Within r2SCAN meta-GGA, Sc3Au4Ga4 (Immm) is found to have a L* (CIELAB colour) of 74, a redness (a*) of 1, a b* (CIELAB color) of -2 and a CIELAB chroma C* of 2.
Ac2AuO2 (I4/mmm) was studied in r2SCAN meta-GGA, where its L* (CIELAB colour) equals 41, its redness (a*) equals -9, its b* (CIELAB color) equals -14 and its CIELAB chroma C* equals 17.
Within r2SCAN meta-GGA, NbCu3 (Pmmn, #59) is found to have a L* (CIELAB colour) of 79, a redness (a*) of -1, a b* (CIELAB color) of 7 and a CIELAB chroma C* of 7.
La2Ni3Sb4 (P-4m2, #115) was studied in r2SCAN meta-GGA, where its L* (CIELAB colour) equals 73, its redness (a*) equals 3, its b* (CIELAB color) equals 3 and its CIELAB chroma C* equals 4.
Within r2SCAN meta-GGA, Ba2PdAl7 (P-4m2) is found to have a L* (CIELAB colour) of 81, a redness (a*) of -1, a b* (CIELAB color) of 1 and a CIELAB chroma C* of 1.
AcMg2Ag (Cmcm, #63) was studied in r2SCAN meta-GGA, where its L* (CIELAB colour) equals 86, its redness (a*) equals -1, its b* (CIELAB color) equals 4 and its CIELAB chroma C* equals 4.
ScP2S6 (R3, #146) was studied in r²SCAN+rVV10, where its L* (CIELAB colour) equals 48, its redness (a*) equals 1, its b* (CIELAB color) equals -9 and its CIELAB chroma C* equals 9.
YMg3Ga2 (Immm) was studied in r2SCAN meta-GGA, where its L* (CIELAB colour) equals 83, its redness (a*) equals -2, its b* (CIELAB color) equals 1 and its CIELAB chroma C* equals 2.
NbPd2Pt5 (I4/mmm, #139) was studied in r2SCAN meta-GGA, where its L* (CIELAB colour) equals 84, its redness (a*) equals 1, its b* (CIELAB color) equals 3 and its CIELAB chroma C* equals 3.
Within r2SCAN meta-GGA, Ca2CuN2 (I4/mmm, #139) is found to have a L* (CIELAB colour) of 49, a redness (a*) of -4, a b* (CIELAB color) of -11 and a CIELAB chroma C* of 12.
Ni2NbSn (Fm-3m, #225) was studied in r2SCAN meta-GGA, where its L* (CIELAB colour) equals 74, its redness (a*) equals 0.00, its b* (CIELAB color) equals -6 and its CIELAB chroma C* equals 6.
SrRh2Cu (R3m, #160) was studied in r2SCAN meta-GGA, where its L* (CIELAB colour) equals 78, its redness (a*) equals 0.00, its b* (CIELAB color) equals -2 and its CIELAB chroma C* equals 2.